Calculated properties

[optB88-vdW//rev-vdW-DF2] reaction MoHCp2* → MoCp2* + H* on Si-terminated hexagonal MoSi2(10-11) (remark: this method puts whole depositions too far uphill; the surface itself rearranges): ΔE_rxn (species adsorbed separately) = -0.78 eV
[r²SCAN+rVV10//rev-vdW-DF2] the reaction SiBr2CH3* → CH3* + SiBr2* on Si-terminated HfSi(210) (axes b < c < a) (remark: not checked against measurements): ΔE_rxn (species adsorbed separately) = 0.88 eV
[r²SCAN+rVV10//rev-vdW-DF2] reaction AlH2(iPr-amd)* → AlH(iPr-amd)* + H* on Al-terminated Ni2Al3(10-11), iPr-amd: N,N'-diisopropylacetamidinate (remark: this method puts whole depositions too far uphill): ΔE_rxn (species adsorbed separately) = -0.49 eV
[rev-vdW-DF2] elementary step CH3OH* → CH3* + OH* on the Ru(0001) surface precovered by para-cymene (0.6 per nm²), 1.59 nm² cell, cymene: p-cymene (remark: not checked against measurements): ΔE_rxn (species adsorbed separately) = -0.85 eV
[rev-vdW-DF2] the reaction CO* → C* + O* on Ru/Si-terminated CsCl-type RuSi(110) precovered with 6.2 CO per nm², 0.97 nm² cell (remark: not checked against measurements): ΔE_rxn (species adsorbed separately) = 0.44 eV
[RPBE//rev-vdW-DF2] reaction ScI* → Sc* + I* on Sc/Si-terminated ScSi(010) (axes c < a < b) (remark: this method puts whole depositions too far uphill): ΔE_rxn (species adsorbed separately) = 0.39 eV
[RPBE//rev-vdW-DF2] the reaction AlH* → Al* + H* on Al/Ru-terminated RuAl(110) (remark: this method puts whole depositions too far uphill): ΔE_rxn (species adsorbed separately) = -0.21 eV
[rev-vdW-DF2] Al(CH3CH(CH2)CH3)2* + Ti(CH3)Cl3* → Al(CH3CH(CH2)CH3)2Cl* + Ti(CH3)Cl2* on the Al-terminated Al3Ti(110) surface (remark: this method puts whole depositions too far uphill): ΔE_rxn (species adsorbed separately) = 0.30 eV